Simulation summary

r2SCAN (CP2K, on a learned potential's structure) gives a Σ17(530) grain boundary in Cu, second form an area-specific resistance of 0.217 fΩ m².
r2SCAN (CP2K, on a learned potential's structure, mesh ang: 28, transmission mesh ang: 130) gives a (11-23) grain boundary in Ru an area-specific resistance of 0.624 fΩ m².
LDA (SIESTA, on a learned potential's structure, single-ζ) gives the Σ7 (123) coincidence site lattice (CSL) boundary of molybdenum an area-specific resistance of 0.743 fΩ m².
r2SCAN (CP2K, on a learned potential's structure, mesh ang: 28, transmission mesh ang: 130) predicts that a (21-30) grain boundary in Ru with C for its roomy atom has an area-specific resistance of 0.982 fΩ m².
r2SCAN (CP2K, on a learned potential's structure, mesh ang: 28, transmission mesh ang: 130) predicts that a Σ13(510) grain boundary in copper with carbon segregated to interstitial site 2 has an area-specific resistance of 0.4 fΩ m².
LDA (CP2K, on a learned potential's structure) predicts that a Σ17(410) grain boundary in Cu with a vacancy at the loose site and substitutional S at the tight site has an area-specific resistance of 0.676 fΩ m².